{"formula": "reaction Ru(cymene)(chd)* → Ru(cyclo[C(CH(CH3)2)CHCHC(CH2)CHCH])(chd)* + H* on Ru(0001) precovered with 5.7 NH per nm²", "case": "1.59 nm² cell, chd: 1,3-cyclohexadiene, cymene: p-cymene", "xc": "harmonic transition-state theory on rev-vdW-DF2", "remark": "this method missed its lab check on clean surfaces' barriers; may be too fast, as any rise to the separated fragments isn't counted", "log10 of the forward rate constant in s⁻¹ at 200 °C": 6.8, "log10 of the forward rate constant in s⁻¹ at 300 °C": 7.7, "log10 of the forward rate constant in s⁻¹ at 400 °C": 8.3}
{"formula": "the reaction MoCp(CO)(NO)* → MoCp(NO)* + CO* on Mo(111)", "xc": "harmonic transition-state theory on rev-vdW-DF2", "remark": "this method missed its lab check on barriers; a reactant or product has no intact minimum; further bonds break past the saddle", "log10 of the forward rate constant in s⁻¹ at 200 °C": 12.2, "log10 of the forward rate constant in s⁻¹ at 300 °C": 12.2, "log10 of the forward rate constant in s⁻¹ at 400 °C": 12.3}